Cd2Zn2SeS3 (space group C2) by PET-OMAD-S (machine-learned potential) (remark: without LO-TO splitting) => top zone-centre optical mode 309 cm^-1
wulfenite (PbMoO4) by HSE06+BSE => Eb (lowest direct exciton) 0.515 eV, lowest dipole-allowed exciton energy 3.357 eV, n at 589 nm including e–h interaction 2.547; vs measured: refractive index = 2.26 (at 633 nm, lower of two principal indices)
La2Al3Si (space group Pmm2) by HSE06 => bulk modulus 74 GPa
Bi2Si2O7 (space group C2/m), at 3 GPa by r2SCAN => longest O–neighbour distance in the first coordination sphere 1.643 Å, volume strain εV -3.235 %
TiRh3 (space group Pm-3m), +1.5% uniaxial strain along [111] by LDA (VWN) => density of states within about 0.2 eV of the Fermi energy 0.950 states/eV per atom, avg. Fermi velocity vF 3.971 10⁵ m/s
LaAuSn (space group P63mc), -2% biaxial strain in the (0001) plane by PET-OMat-S (machine-learned potential) => energy relative to the unstrained structure 9.023 meV per atom, average in-plane normal stress (+ tensile, − compressive) -2.768 GPa
RbLiZrF6 (space group P312) by SCAN+rVV10 (remark: doubtful) => hole effective mass (harmonic mean over directions) 5.436 m_0
Cd5S4Te (space group P3m1) by PBEsol => lowest zone-center optical phonon frequency (negative if imaginary) 14.37 cm^-1
TiPtZn (space group Cmcm) by vdW-DF2 => calculated band gap Eg 0.00 eV
CdHg5Se3Te3 (space group P3m1) by PBEsol (remark: doubtful) => lattice thermal conductivity (κxx + κyy + κzz)/3 at room temperature 0.752 W/(m K), κL (⊥ c, 300 K) 0.779 W/(m K), directionally averaged lattice thermal conductivity at room temperature without isotope scattering 0.754 W/(m K)
CuAgAl2O4 (space group I-4) by vdW-DF2 => formation energy from the elements -2.28 eV atom⁻¹
Na2ThBr3Cl3 (space group P31m) by rVV10 (remark: doubtful) => hole effective mass (harmonic mean over directions) 2.231 m_0